First-principles data

NbMoCN (P3m1)
functional: revTPSS
electronic DOS in a window of about ±0.4 eV centered on the Fermi energy: 0.338 states/eV per atom

C54 titanium disilicide (Fddd), substitutional Nb on the Ti site, 25% Nb
functional: vdW-DF-cx
electronic DOS in a window of about ±0.4 eV centered on the Fermi energy: 0.290 states/eV per atom

WMoCuAl5 (P4/mmm)
functional: r²SCAN
electronic DOS in a window of about ±0.4 eV centered on the Fermi energy: 0.122 states/eV per atom

Ca3Ga8 (Immm), substitutional Zn on the Ga site (site 2 of 4), 12.5% Zn
functional: GGA-PBEsol
remark: doubtful: it relaxed to a cell whose proportions differ from the given one's by over 8%
electronic DOS in a window of about ±0.4 eV centered on the Fermi energy: 0.333 states/eV per atom

MnCo2 (P-3m1), substitutional Cr on the Mn site, 1 in 9
functional: WC
electronic DOS in a window of about ±0.4 eV centered on the Fermi energy: 1.502 states/eV per atom

ordered PtS0.25Se1.75 (Pm), substitutional As on the Se site (site 5 of 5), 14.3% As
functional: optB88-vdW
electronic DOS in a window of about ±0.4 eV centered on the Fermi energy: 0.246 states/eV per atom

TiCuAl4 (I4/mmm)
functional: GGA-PBEsol
remark: doubtful
electronic DOS in a window of about ±0.4 eV centered on the Fermi energy: 0.749 states/eV per atom

ordered WReS2Te1.5Se0.5 (Pm)
functional: r2SCAN+rVV10
electronic DOS in a window of about ±0.4 eV centered on the Fermi energy: 0.376 states/eV per atom
spin polarization near EF: 7.17 %
maximum local spin moment: 0.518 μ_B

CSi3 (R3m)
functional: GGA-PBE
remark: doubtful
electronic DOS in a window of about ±0.4 eV centered on the Fermi energy: 0.206 states/eV per atom

CoWP (Pnma)
functional: r2SCAN+rVV10
electronic DOS in a window of about ±0.4 eV centered on the Fermi energy: 0.588 states/eV per atom

TaS2, Nb substituting for Ta in a sheet, 14.3% Nb
functional: GGA-PBEsol
electronic DOS in a window of about ±0.4 eV centered on the Fermi energy: 0.441 states/eV per atom

Pt2Te3 (C2/m)
functional: GGA-PBEsol
electronic DOS in a window of about ±0.4 eV centered on the Fermi energy: 0.307 states/eV per atom

GeSi3C3Sn (P3m1), substitutional Pb on the Ge site, 1 in 4
functional: DFT-LDA
electronic DOS in a window of about ±0.4 eV centered on the Fermi energy: 0.191 states/eV per atom

B2 TiRu (Pm-3m), neutral Ru-site vacancy, 32-atom cell
functional: r²SCAN
electronic DOS in a window of about ±0.4 eV centered on the Fermi energy: 0.336 states/eV per atom

delta-WN (P-6m2), Ta substituting for W, 1 in 18
functional: GGA-PBE
electronic DOS in a window of about ±0.4 eV centered on the Fermi energy: 0.519 states/eV per atom

Ti5Ge3 (P63/mcm), neutral Ge-on-Ti antisite (8-fold site), 32-atom cell
functional: GGA-PBE
electronic DOS in a window of about ±0.4 eV centered on the Fermi energy: 0.743 states/eV per atom

PtCu4 (R-3m), neutral Pt-site vacancy, 35-atom cell
functional: r²SCAN
electronic DOS in a window of about ±0.4 eV centered on the Fermi energy: 0.334 states/eV per atom

LuCoMnSi2 (I-4m2)
functional: GGA-PBE
electronic DOS in a window of about ±0.4 eV centered on the Fermi energy: 0.762 states/eV per atom
spin polarization near EF: -39.58 %
maximum local spin moment: 1.734 μ_B

GaVC2 (P3m1)
functional: DFT-LDA
electronic DOS in a window of about ±0.4 eV centered on the Fermi energy: 0.392 states/eV per atom

ordered Al0.5In0.5 (R-3m), substitutional Ga on the In site, 1 in 16
functional: GGA-PBEsol
remark: doubtful: the k-mesh, or the interpolation on it, may be too coarse
electronic DOS in a window of about ±0.4 eV centered on the Fermi energy: 0.344 states/eV per atom

SrInCdSb2 (P3m1), Sn substituting for Sb (next to 1 Cd and 3 In), 16.7% Sn
functional: GGA-PBEsol
electronic DOS in a window of about ±0.4 eV centered on the Fermi energy: 0.273 states/eV per atom

SnPb3CGe3 (Amm2)
functional: r²SCAN
electronic DOS in a window of about ±0.4 eV centered on the Fermi energy: 0.242 states/eV per atom

delta-titanium dihydride, substitutional F on the H site, 1 in 16
functional: r2SCAN+rVV10
electronic DOS in a window of about ±0.4 eV centered on the Fermi energy: 0.535 states/eV per atom

Cu2HfP2 (P-3m1), substitutional Te on the P site, 1 in 12
functional: SCAN
electronic DOS in a window of about ±0.4 eV centered on the Fermi energy: 0.174 states/eV per atom